compound, space group, system, theory, result
Pt2PdNiSi4 (platinum palladium nickel silicide), "Pm, No. 6", -, DFT-PBE, a-axis lattice constant 5.505 angstrom; cell length b 3.544 angstrom; lattice constant c 5.952 angstrom; density 9.546 g/cm^3; average distance from each atom to its closest neighbor 2.392 angstrom; conventional-cell β 90.26 °
Fe7CoPdNi5 intermetallic, "P4mm, No. 99", "under biaxial strain of -1.5% in the (001) plane, other dimensions fixed", DFT-PBEsol, magnetization M 1.6 Bohr magnetons per atom